DFT results

Calculations on a surface Ru atom (bonded to H and 9 Ru, and to C of the adsorbate; level with the adsorbate-free surface's top heavy atom; one of 3 alike) beside reacted (benzene)(1,3-cyclohexadiene)ruthenium (split into C12H13Ru (on Ru) and H (on Ru)) on clean Ru(0001) surface (coverage 0.99 per nm²) with r²SCAN on r²SCAN+rVV10 geometries (remark: other products may be lower) yield a ground-state Bader charge of Ru of 0.02 e and a Q_Bader of Ru (final state, incl. core-hole charge) of -0.26 e.